DFT results

reaction intermediate of HfF4 + Al(CH3)3 → Hf(CH3)F3 + Al(CH3)2F (ligand exchange, gas phase), singlet, with both the old and the new bonds by PW6B95-D3(BJ)//ωB97X-D3(BJ) (remark: not checked against measurements) -> H − H(separated reactants) at 298 K -93.8 kJ/mol
amorphous Ga-Zn oxide (Ga:Zn = 5:1), O atom (bonded to 2 Ga and 1 Zn; to 3 Ga and 1 Zn without the defect; 2.42 Å from the defect) at interstitial H (charge +1; as a hydroxyl; nearest metals Ga at 2.5 Å, Ga at 2.5 Å, Zn at 2.5 Å, Zn at 2.5 Å and Ga at 2.6 Å) by DFT-r2SCAN (remark: such values missed their lab check; a learned potential made the glass; includes a lasting rearrangement of the glass) -> ¹⁷O NMR quadrupolar coupling parameter C_Q 4.87 MHz, quadrupolar asymmetry parameter ηQ 0.21
amorphous Si3N4 with 4.3 NH2 and 4.3 NH per nm², reaction [C6H4N3]* + Hf(NMe2)4 → NMe2* + [C6H4N3]Hf(NMe2)3 (Hf(NMe2)4 = tetrakis(dimethylamido)hafnium) at a full inhibitor layer of benzotriazole (bound by benzotriazole + NH2* → C6H4N3* + NH3; 3.4 per nm²), 1.16 nm² cell, gas at 10 Pa by transition-state theory on rev-vdW-DF2//r2SCAN+rVV10 (remark: not checked against measurements; from a constrained structure, not a true saddle; its edge-sharing tetrahedra may be unusually reactive; one patch of a glass that a learned potential made; the slab has a lower form; with estimated vibrations) -> activation energy of the reaction from the adsorbed state, from the local Arrhenius slope at 250 °C 3.33 eV, log10 of the forward rate constant from the adsorbed state (s⁻¹) at 250 °C -23.5, log10 of the reaction probability at 250 °C -37.8
monoclinic hafnium dioxide (P21/c, No. 14), (Nb_Hf + V_O) complex, on the O site with 4 Hf neighbours at a mean 2.20 Å, net spin 1 μB at charge 0 and 2 μB at charge -1 by HISS (remark: such values missed their lab check) -> vertical transition energy for radiative electron capture, initial charge state 0 0.57 eV, vertical photoionisation energy for electron release from charge state -1 2.26 eV
electron-impact ion-pair formation from gas-phase ZrCl(NH2)3 yielding ZrCl(NH2)2⁺ and NH2⁻ by PBE0-D3(BJ)//ωB97X-D3(BJ) (remark: not checked against measurements) -> thermochemical threshold at 0 K 10.00 eV
180° wall between polar domains on the (11-20) plane of wurtzite Al0.500Sc0.500N, the armchair inversion boundary, one random arrangement of 240 sites by r2SCAN+rVV10 -> avg. Al bond length, mid-domain 1.922 angstrom, avg. Sc bond length, mid-domain 2.150 angstrom, average bond length of Al at the domain wall 1.923 angstrom, average bond length of Sc at the domain wall 2.175 angstrom
step in which adsorbed NH3 and adsorbed Cl react to give adsorbed NH2 and adsorbed HCl on Mo(110) by optB88-vdW//rev-vdW-DF2 (remark: not checked against measurements) -> ΔrE for separately adsorbed species 1.65 eV
SF6 adsorbed on bare bixbyite In2O3(111), coverage 0.56 per nm², intact by r2SCAN+rVV10 -> adsorbate net charge from Bader analysis -0.04 e, adsorption-induced change in vacuum level, ΔE_vac -0.25 eV
CaSi (Cmcm), randomly placed Ca vacancies, 6.2 per 100 lattice sites, or 12% of the Ca sites by DFT-PBEsol -> minimum interatomic distance r_min for Ca-Ca pairs 3.46 angstrom, minimum interatomic distance r_min for Ca-Si pairs 2.88 angstrom, minimum interatomic distance r_min for Si-Si pairs 2.32 angstrom
β-ZrF4(100), reaction Zr(CH3)2* + 2 F* → Zr vacancy + ZrF2(CH3)2(g) at a top Zr atom (originally bonded to 6 F), 1.54 nm² cell by r2SCAN+rVV10 (remark: not checked against measurements) -> energy change on desorption of the etch product 3.28 eV
Ti(NH)Br4(ad) → Ti(HBr)NBr3(ad) on TiN(100) (N/Ti-terminated) by RPBE//rev-vdW-DF2 (remark: this method puts whole depositions too far uphill) -> ΔrE for separately adsorbed species 1.32 eV
polar dissociation of an isolated CH3CHF molecule by electron impact to isomerized CH3CH⁺ and F⁻, parent molecule: 1-fluoroethyl radical by r2SCAN-D4//ωB97X-D3(BJ) (remark: not checked against measurements) -> thermochemical threshold at 0 K 9.33 eV
breakdown of Ru(CH2CHCH2)2 already adsorbed on ruthenium (0001) into Ru(CH2CHCH2)* and CH2CHCH2* by r2SCAN+rVV10//rev-vdW-DF2 (remark: this method puts whole depositions too far uphill) -> ΔrE for separately adsorbed species -0.08 eV
zinc-blende ZnS (F-43m), Sb on S's site by DFT-HSE06 (remark: not checked against measurements) -> lowest stable charge state -1 e
isolated system of one neutral xenon atom and one neutral gold atom, lowest electronic state found, spin-unrestricted by scalar-relativistic Hartree-Fock (remark: unlike r2SCAN's) -> net number of unpaired electrons at 0.6 Å 5, net number of unpaired electrons at 0.9 Å 3
gas-phase reaction CH3CH(OH)CH2NCH2 → CH2CHCH2NCH2 + H2O by PBE0-D3(BJ) -> modulus of the imaginary harmonic frequency of the transition structure 1961 1/cm, r(C···H) of the scissile bond in the transition structure 1.392 angstrom, r(C···O) of the scissile bond in the transition structure 1.901 angstrom, O-H separation at the saddle point for the nascent bond 1.264 angstrom
IrAl (Pm-3m, No. 221), (110) antiphase boundary, with a shift of 1/2[1-11], after sliding sideways from the ideal structure, under 3% compressive strain along the plane's normal, counting the work against that constant stress by DFT-r2SCAN (remark: rough) -> dilatation normal to the fault plane 0.19 angstrom
Cu(111) with an adatom, reaction Cu* + HBr(g) + PMe3(g) → CuBr(PMe3)(g) + 0.5 H2(g) at the added Cu atom (originally bonded to 3 Cu), 1.37 nm² cell by RPBE//r2SCAN+rVV10 (remark: not checked against measurements) -> overall reaction energy per removed atom -1.42 eV
the gas-phase reaction MoCl5 + SiF(OH)(OSiH3)2 → Mo(OSiF(OSiH3)2)Cl4 + HCl, second reactant: a molecular model of a silanol beside a fluoride; surface modeled: silica by ωB97M-V//ωB97X-D3(BJ) -> κ_Eck at 100 °C for the highest-lying TS 1.3, κ_Eck at 200 °C for the highest-lying TS 1.2, κ_Eck at 300 °C for the highest-lying TS 1.1, κ_Eck at 400 °C for the highest-lying TS 1.1
gas-phase protonolysis TS for TaBr5 + HCl → TaBr4Cl + HBr, singlet path by ωB97X-D3(BJ) -> interatomic distance R(Ta-Br) of the cleaving bond 2.73 angstrom, MBO(Ta–Br) for the breaking bond 0.59, interatomic distance R(H-Cl) of the cleaving bond 1.59 angstrom, MBO(H–Cl) for the breaking bond 0.40, forming Ta–Cl bond length 2.54 angstrom, forming-bond Ta-Cl Mayer BO 0.65
Mo2Cl10 in solid form, molecular crystal, space group C2/m, 3 formula units per primitive cell by r2SCAN-D4//rev-vdW-DF2 (remark: the same calculation in rev-vdW-DF2 missed its lab check on differences between like compounds; melting and decomposition are ignored; the crystal's vibrations may need more k-points; the crystal's electronic state is unsure) -> decimal logarithm of the saturated vapour pressure in Pa at 25 °C 1.5, decimal logarithm of the saturated vapour pressure in Pa at 50 °C 2.6, decimal logarithm of the saturated vapour pressure in Pa at 100 °C 4.2, decimal logarithm of the saturated vapour pressure in Pa at 150 °C 5.5, temperature for a sublimation pressure of 1 Torr 312 K
clean W(110), Ru atom (bonded to 6 C, and to 3 W of the surface) of intact adsorbed RuCp2, coverage 0.88 per nm² by RPBE ΔSCF on r2SCAN+rVV10 geometries (remark: its lab check passed, but had no case like this; partly dissociated, with a bond stretched by over 18%; its calibration, in a metal, may not carry over; less sure for a transition metal in a compound) -> Ru 3d5/2 binding energy (referenced to the Fermi level, calibrated to one measured line) 279.99 eV
(Mg, Mo)-codoped AlN in the rocksalt structure (25% and 8.33% of cation sites, respectively), stress-free, one quasi-random Al32Mg12Mo4N48 cell by r2SCAN+rVV10 -> volume per cation site 17.71 Å3
aqueous cleavage of the Hf-O bond of Hf(OH)3-OTi(OH)3 (a cluster model of doped or mixed HfO2) by H2O2 (keeping its O-O bond), 3 further explicit waters, etchant at 1 mol/L, a path on which the metal first binds the new group by LC-ωPBE-D3(BJ)/SMD//B3LYP-D4 (remark: this method missed its lab check; includes the metal's uptake of water; the metal may hold too few waters; forms with a further bridge, which can be much lower, were left out) -> product-complex free energy at 25 °C, referenced to the free reactants -18.6 kJ/mol